Computed values

Compound  System  Method  Remark  Initial-state oxygen 1s core-electron binding energy minus its mean value in the film without defects [eV]  Initial-state O 1s core-level shift (CLS) from the same atom's binding energy in the pristine structure [eV]
low-density non-crystalline InGaZnO4 (mass density 5.53 g/cm³)  O atom (bonded to 3 Ga; 3.52 Å from the defect) at interstitial H (charge -1; as a hydroxyl; nearest metals Ga at 2.4 Å, Ga at 2.5 Å, Zn at 2.5 Å, Zn at 2.7 Å and In at 2.9 Å)  r²SCAN  not checked against measurements; a learned potential made the glass; metals trap two of the electrons, and in HSE06 such forms are almost never as stable as charge +1; includes a lasting rearrangement of the glass; without the cell's charged background, about 0.2 eV higher per unit of positive charge; with the core hole its sign may differ  0.23  -0.20